{"compound": "FePd (iron palladium)", "space_group": "R-3m", "method": "MEAM (force field)", "V/N [A^3/atom]": 13.7}
{"compound": "intermetallic Y2AgCd", "space_group": "P4/mmm", "system": "under biaxial strain of +3.6% in the (001) plane, other dimensions fixed", "method": "r²SCAN", "mean NN distance [Å]": 3.243, "d_min(Cd–first shell) [Å]": 3.307, "longest Cd bond length in the first coordination shell [Å]": 3.794}
{"compound": "BaS (barium sulfide)", "space_group": "P6_3/mmc", "system": "under +6.75% shear between [0001] and [11-20]", "method": "SCAN0", "computed Eg [eV]": 3.72, "observed": "unstrained BaS (NaCl type, Fm-3m): band gap = 3.81 eV (single crystal, 2 K, indirect, X conduction band to Gamma valence band)"}
{"compound": "HfMn2AsP", "space_group": "P4/nmm", "method": "PBEsol+SOC", "electronic DOS in a window of about ±0.4 eV centered on the Fermi energy [states/eV per atom]": 0.639, "max. atomic spin moment ms [Bohr magnetons]": 2.447, "largest orbital moment magnitude on any atom [Bohr magnetons]": 0.035}
{"compound": "yttrium nickel zinc oxide Y2NiZnO6", "space_group": "R-3", "method": "MACE-MPA-0 (machine-learned potential)", "bulk modulus B [GPa]": 153}
{"compound": "C2H4P4", "space_group": "Cc", "system": "at 3 GPa", "method": "r2SCAN+D3(BJ)", "lowest optical phonon frequency at Γ (imaginary shown as negative) [1/cm]": 50.21}
{"compound": "PdCuSn6", "space_group": "R-3", "method": "HSE06", "computed Eg [eV]": 0.00}
{"compound": "ScSbS2", "space_group": "C2/c", "method": "r²SCAN", "average nearest-neighbor distance at the 2-coordinate Sb site [Å]": 2.704}
{"compound": "intermetallic TaNb3Ni8", "space_group": "P3m1", "system": "ε_biax = +1% in the (10-10) plane", "method": "WC", "electronic DOS in a window of about ±0.4 eV centered on the Fermi energy [states/eV per atom]": 1.338}
{"compound": "intermetallic MnRhNiGa", "space_group": "Pmmm", "method": "SevenNet-0 (machine-learned potential)", "bulk modulus B [GPa]": 139}
{"compound": "ZnS", "space_group": "P3m1", "system": "-1% biaxial strain in the (10-10) plane", "method": "PET-OMAD-S (machine-learned potential)", "energy difference ΔE with respect to the unstrained lattice [meV atom⁻¹]": 1.638, "direction-averaged in-plane stress σip (positive for tension) [GPa]": -1.367}
{"compound": "intermetallic Ca2Ir3Pb", "space_group": "R-3m", "method": "GGA-PBEsol", "electronic DOS in a window of about ±0.2 eV centered on the Fermi energy [states/eV per atom]": 0.915}